DFT results

* reaction Ru(acac)3* → Ru(CH3C(O)CHC(CH2)O)(acac)2* + H* on Ru(0001) precovered with 12.6 Si per nm², 1.59 nm² cell, acac: acetylacetonate: harmonic transition-state theory on rev-vdW-DF2 (remark: this method missed its lab check on clean surfaces' barriers; the surface itself rearranges; an adsorbed state may be short-lived; the layer has a lower arrangement that the search missed; the barrier may be far too high, as the path may not begin at the reactant's lowest pose; the layer rearranges into a lower form than its reference; the search may have missed a lower arrangement of the layer; only an estimate, as no saddle converged; may be too fast, as any rise to the separated fragments isn't counted) log₁₀ of the forward rate constant kf (s⁻¹) at 200 °C 9.9, log₁₀ of the forward rate constant kf (s⁻¹) at 300 °C 10.1, log₁₀ of the forward rate constant kf (s⁻¹) at 400 °C 10.3
* reaction Mo((CH3)3CN)2Cl* → Mo((CH3)3CN)2* + Cl* on Mo(110): harmonic transition-state theory on r2SCAN+rVV10//rev-vdW-DF2 (remark: the same calculation in rev-vdW-DF2 missed its lab check on barriers; the barrier may be too low, as DFT didn't follow the whole path) log₁₀ of the forward rate constant kf (s⁻¹) at 200 °C 11.3, log₁₀ of the forward rate constant kf (s⁻¹) at 300 °C 11.5, log₁₀ of the forward rate constant kf (s⁻¹) at 400 °C 11.6